DFT results

C14 TaCr2, (10-10) slab, terminated by Ta2Cr over 2 Cr / r2SCAN / surface energy per unit area: 3.50 J/m^2
NdZn2 (Imma), (011) slab, terminated by NdZn over Zn / r2SCAN / surface energy per unit area: 0.88 J/m^2
NiSb2F12 (P-1), (011) slab, terminated by F over F and F / r2SCAN+U+rVV10 / surface energy per unit area: 0.31 J/m^2
SrGa2B2O7 (Cmcm), (110) surface, ending in O over GaO2 / r2SCAN / surface energy per unit area: 1.03 J/m^2
Ba4In2Te2S5 (P4/mbm), (101) slab, terminated by Ba over Te / r2SCAN+rVV10 / surface energy per unit area: 0.73 J/m^2
Ba5As4 (Cmce), (100) slab, terminated by As over 2 Ba / r2SCAN+rVV10 / surface energy per unit area: 0.74 J/m^2
Ca2PO3N (Pnma), (010) slab, terminated by O over Ca2PON / r2SCAN / surface energy per unit area: 0.97 J/m^2
La3MnFeS7 (P63), (11-20) surface, ending in La over LaS2 / r2SCAN / surface energy per unit area: 0.78 J/m^2